First-principles data

Sc3AlN2 (P63/mmc), O substituting for N, 1 in 16
functional: DFT-r2SCAN
lattice parameter along the a axis: 3.196 Å
cell parameter along the c axis: 19.65 Å
average distance from the impurity site to the 6 nearest atoms: 2.258 Å
change in average atomic volume: -0.262 %

hexagonal Fr2RbSb (P6_3/mmc), (0001)-oriented surface, 12.0 Å slab
functional: DFT-PBEsol
electron affinity (EA): 1.87 eV

tetragonal RhAg8 (I4/mmm), (001)-oriented surface, 8.1 Å slab
functional: r2SCAN+SOC
electron work function: 4.38 eV

epsilon-Co3N, F incorporated on the N sublattice, 1 in every 6 substituted
functional: WC
electronic density of states near the Fermi level (within about 0.4 eV): 1.242 states/eV per atom
near-E_F spin polarization: -55.64 %
total spin moment per cell: 19.86 μB
maximum site-projected spin moment: 1.538 μB